Computed values

When the (110) surface of CoCu2Ti (P4mm) (4.3 Å film) is calculated with MACE-MPA-0 (machine-learned potential), the surface formation energy is 1.52 J/m^2. When the (100) surface of Hg5Se4Te (I-4m2) (4.4 Å film) is calculated with DFT (LDA) (remark: doubtful: it includes the strain energy of another functional's geometry), the surface formation energy is 0.25 J/m^2. We ran r2SCAN+SOC on the (11-20) surface of MoRu (P-6m2) (5.5 Å film) (remark: doubtful: it includes the strain energy of another functional's geometry) and found that its surface formation energy is 2.80 J/m^2. We ran PET-OMat-S (machine-learned potential) on a wurtzite zinc(II) selenide(10-10) slab (P63mc) (3.4 Å thick film) and found that its surface formation energy is 0.22 J/m^2. Measurements on ZnSe (F-43m) find a surface energy of 0.6 J/m² ((110) face, fracture energy, fracture experiments). When a L11 CoPt(11-20) slab (9.3 Å thick film) is calculated with SevenNet-0 (machine-learned potential), the surface formation energy is 1.99 J/m^2. When a RuNiGaAl(110) slab (P4mm) (8.4 Å thick film) is calculated with DFT-PBEsol, the surface formation energy is 1.91 J/m^2. We ran DFT (r2SCAN) on a rutile stannic oxide(001) slab (8.0 Å thick film) (remark: doubtful: it includes the strain energy of another functional's geometry) and found that its surface formation energy is 2.23 J/m^2. When a NaTl-type LiZn(111) slab (14.0 Å thick film) is calculated with DFT-PBE (remark: doubtful: it includes the strain energy of another functional's geometry), the surface formation energy is 0.80 J/m^2. When a CaAg(100) slab (Cmcm) (6.1 Å thick film) is calculated with DFT-PBEsol, the surface formation energy is 0.77 J/m^2. We ran DFT-PBEsol on an epsilon-AuSn2(100) slab (6.9 Å thick film) and found that its surface formation energy is 0.70 J/m^2. We ran PET-OMat-S (machine-learned potential) on a CoNiSi2(110) slab (Pmm2) (6.6 Å thick film) and found that its surface formation energy is 1.18 J/m^2. When the (11-20) surface of ZnSnN2 (P3m1) (5.1 Å film) is calculated with DFT-PBEsol, the surface formation energy is 1.38 J/m^2. When the (001) surface of CrSi (P213) (11.4 Å film) is calculated with SevenNet-0 (machine-learned potential), the surface formation energy is 1.79 J/m^2. We ran DFT-PBE on an ordered KCl0.6Br0.4(100) slab (C2/m) (19.9 Å thick film) and found that its surface formation energy is 0.29 J/m^2. We ran DFT-PBE on an ordered ZnS0.6Te0.4(100) slab (C2) (8.9 Å thick film) (remark: doubtful: it includes the strain energy of another functional's geometry) and found that its surface formation energy is 0.72 J/m^2. When an antifluorite potassium selenide(111) slab (12.9 Å thick film) is calculated with PET-OMat-S (machine-learned potential), the surface formation energy is 0.16 J/m^2. When a Ge3C(11-20) slab (P-6m2) (7.2 Å thick film) is calculated with DFT (LDA) (remark: doubtful: it includes the strain energy of another functional's geometry), the surface formation energy is 0.26 J/m^2. When a wurtzite gallium(III) nitride(10-10) slab (P63mc) (11.0 Å thick film) is calculated with Tersoff (force field), the surface formation energy is 1.83 J/m^2. When an InGaAlP3(010) slab (Cm) (8.0 Å thick film) is calculated with DFT-PBE, the surface formation energy is 0.70 J/m^2. We ran DFT-PBE on the (11-20) surface of palladium(II) selenide (PdSe) (P63/mmc) (3.8 Å thick film) (remark: doubtful: it includes the strain energy of another functional's geometry) and found that its surface formation energy is 0.40 J/m^2. We ran r2SCAN+D3(BJ) on the (100) surface of Sc4InN5 (C2/m) (9.2 Å film) and found that its surface formation energy is 3.82 J/m^2. We ran DFT (r2SCAN) on a zinc-blende ZnS(110) slab (F-43m) (11.4 Å thick film) and found that its surface formation energy is 0.55 J/m^2. We ran DFT-PBEsol on an ordered Zr0.5Ti0.5Ge0.5Si1.5(100) slab (C2) (8.7 Å thick film) and found that its surface formation energy is 1.73 J/m^2. When the (11-20) surface of SrCd2PSb (P3m1) (9.0 Å film) is calculated with MACE-MPA-0 (machine-learned potential), the surface formation energy is 0.50 J/m^2.